First-principles data

In3Se4 in R-3m, #166 by rVV10 => lattice parameter a 4.090 angstrom, length of lattice vector c 38.39 angstrom [expt.: a = 3.964, c = 39.59 Å (layered rhombohedral)]